Simulation summary

According to HSE06 ΔSCF on r2SCAN+rVV10 geometries, a surface O atom (bonded to Si, and to Si of the adsorbate; accepting an H bond from O; 1.2 Å below the adsorbate-free surface's top heavy atom) beside reacted SiH2 (inserted into a surface Si-O bond) on SiO2 (amorphous, 4.1 surface OH per nm²) (surface coverage 0.69 nm⁻²) (remark: its lab check passed, but had no case like this; one small patch, and a learned potential made the glass; the surface is metastable, as it has a lower form; other products may be lower) has a core-level O 1s binding energy (from the vacuum level of the adsorbate-free surface, calibrated to one measured line) of 538.31 eV and a core-level O 1s binding-energy shift (relative to the substrate's own line) of 0.14 eV.